First-principles data

| compound | case | method | remark | polar displacement of the metal atoms along the armchair direction at s = 1.77 Å [angstrom] | polar displacement of the metal atoms along the armchair direction at s = 2.27 Å [angstrom] | polar displacement of the metal atoms along the armchair direction at s = 2.65 Å [angstrom] |
|---|---|---|---|---|---|---|
| single layer SiGeS2 of SnS type (upper: Si and S, lower: Ge and S) | uniform polarization reversal at fixed lattice, s is the path length over all atoms | r2SCAN+rVV10 | not checked against measurements | -0.27 | -0.58 | -0.78 |